Q: What does r²SCAN on HSE06 geometries give for Sc on Zr's site next to Ta on Zr's site in monoclinic ZrO2 (P21/c) (charge -1, spin 1/2, about C1 symmetry, nucleus: Zr with 7 O at 2.06 to 2.26 Å, 3.47 Å from the atom with the most spin) (remark: hardly checked against measurements for such a metal; the isotropic part is numerically unsure by about 3 MHz; the isotropic part lacks core polarization; in a test radical the isotropic part was over 25% off the all-electron value)?
A: The a_iso(⁹¹Zr) is -4.56 MHz.

Task: estimate the PBEsol on HSE06 geometries result for Ti on the Hf site complexed with C on the O site in HfZrO₄ (Pc) (polar orthorhombic phase, Hf and Zr in alternate (001) planes, charge -1, spin 1/2, on the O site with 2 Hf and 1 Zr at a mean 2.11 Å, about C1 symmetry, nucleus: Zr with 6 O at 2.03 to 2.32 Å and 1 C at 2.27 Å, 2.27 Å from the atom with the most spin) (remark: hardly checked against measurements for such a metal; this charge is never the stable one; the isotropic part is numerically unsure by about 3 MHz; the isotropic part lacks core polarization).
Answer: a_iso(⁹¹Zr) -2.60 MHz

Q: What does HSE06 give for the Zr vacancy in zircon-type ZrSiO₄ (charge -1, spin 1/2, about C1 symmetry, nucleus: Zr with 8 O at 2.11 to 2.29 Å, 4.22 Å from the atom with the most spin) (remark: this charge is never the stable one; the state is in doubt; the isotropic part is numerically unsure by about 3 MHz; the isotropic part lacks core polarization)?
A: The a_iso(⁹¹Zr) is 0.81 MHz.